Calculated properties

RPBE gives the (20-1) surface of eta2-CuAl (C2/m) a vacuum work function of 4.11 eV.
r2SCAN+rVV10 predicts that KNa₂Te (R3m) (remark: the magnetic order is undecided) has a maximum local moment m_max of 0.09 Bohr magnetons, a μ0M of 0.06 T and an absolute spin polarisation at the Fermi level of 54 %.
r²SCAN predicts that Ti₁₁Ge₄N₁₈ (C2/m) has a mass density of 5.01 g/cm³, a formation energy ΔEcp relative to the most competing phases of 90 meV atom⁻¹, an E_coh per atom of 5.93 eV per atom and a Fermi-level density of states of 0.18 per eV per atom.
r²SCAN gives the Cs₃Bi₂Cu₃O₆(10-11) surface (R-3m) a surface energy γ of 0.18 J m-2.
r2SCAN+U predicts that CoSc₂HfO₆ (Ibca) has an E_form of -3.37 eV per atom.
r2SCAN+rVV10 gives the NaIrSeS(10-12) surface (P3m1) a surface energy γ of 0.87 J m-2.
r²SCAN gives LaNiGe3 (I4mm) a mass density of 7.34 g/cm³, a formation energy ΔEcp relative to the most competing phases of 12 meV atom⁻¹, an E_coh per atom of 4.68 eV per atom and a Fermi-level density of states of 0.22 per eV per atom.
LDA gives the (10-11) surface of MoB4 (R-3m) a vacuum work function of 5.78 eV.
r2SCAN+rVV10 gives Y₆RhTe₅ (C2/m) (remark: the magnetic order is undecided) a magnetic moment per atom of 0.08 Bohr magnetons per atom.
r2SCAN+rVV10 predicts that SbP₈ (P-1) has an E_form of 0.01 eV per atom.
r2SCAN, against HSE06's band edges predicts that Hᵢ in famatinite In₀.₂₅Ga₀.₇₅As has a donor depth below Ec of 0.17 eV, an energy of the defect's acceptor level (E_VBM = 0) of 0.82 eV, a distance of the deepest charge transition level from the closer band edge of 0.17 eV and an E_f(H_i⁺, EF = E_VBM) of 1.39 eV.
r2SCAN+D4 predicts that SbSeBr (P321) has a magnetic moment per atom of 0.00 Bohr magnetons per atom.